Calculated properties

CuGaTi2S6 [R3]; vdW-DF-cx (remark: doubtful: the gap is so narrow that the bands may be inverted); hole effective mass (harmonic mean over directions) 0.644 m_0